Computed values

Within DFT (PBEsol), SnSbSe (Pmn21, no. 31) is found to have a longitudinal speed of sound in a polycrystal of 3.138 km/s, a transverse speed of sound in a polycrystal of 1.348 km/s and an elastic Debye temperature of 145.8 K.
YAlF6 (Fm-3m, no. 225) was studied in PET-OMat-S (machine-learned potential), where its longitudinal speed of sound in a polycrystal equals 7.147 km/s, its transverse speed of sound in a polycrystal equals 3.856 km/s and its elastic Debye temperature equals 507.6 K.
Within PET-OMAD-S (machine-learned potential), Sc4Se3S (Pm-3m, no. 221) is found to have a longitudinal speed of sound in a polycrystal of 5.576 km/s, a transverse speed of sound in a polycrystal of 3.020 km/s and an elastic Debye temperature of 375.8 K.
Within PBEsol+D3(BJ)-ATM, Ba2SrCaTe4 (Cmmm) is found to have a longitudinal speed of sound in a polycrystal of 3.584 km/s, a transverse speed of sound in a polycrystal of 2.029 km/s and an elastic Debye temperature of 202.5 K.